Computed values

1. 3C-SiC (F-43m), Cu on Si's site, 3C polytype, charge +1, spin 1, about C3v symmetry, nucleus: C with 4 Si at 1.88 to 1.89 Å, 4.76 Å from the atom with the most spin, mean of 6 alike: PBEsol on HSE06 geometries carbon-13 contact hyperfine coupling 4.86 MHz, ¹³C anisotropic hyperfine parameter b (A∥ = a + 2b) 2.20 MHz, net spin within the atom's Voronoi cell 0.040 electrons
2. cubic diamond (C), substitutional Pd dopant (Pd_C), charge +1, spin 1/2, about C3v symmetry, nucleus: C with 3 C at 1.49 Å and 1 Pd at 1.86 Å, with the most spin: DD-PBE0 on HSE06 geometries carbon-13 contact hyperfine coupling 58.8 MHz, ¹³C anisotropic hyperfine parameter b (A∥ = a + 2b) 53.7 MHz, net spin within the atom's Voronoi cell 0.420 electrons